the gas-phase oxidative addition Ru(CH2CHCHCH2)(CO)2 + CH3CH2I → Ru(CH2CHCHCH2)(C2H5)I(CO)2
functional: ωB97M-V//ωB97X-D3(BJ)
remark: this method missed its lab check on activation energies; backside and radical paths weren't searched
activation enthalpy at 298 K (from separated reactants, singlet path): 59.6 kJ/mol

reaction AlH(CH3)2* → AlH(CH3)* + CH3* on Al/Ni-terminated NiAl(110) precovered with 3.0 (EtCp) per nm², 1.64 nm² cell
functional: harmonic transition-state theory on rev-vdW-DF2
remark: this method missed its lab check on clean surfaces' barriers; an adsorbed state may be short-lived; the saddle has no imaginary mode on a rigid slab
log10 of the backward rate constant in s⁻¹ (300 °C, per site at unit coverages): 10.1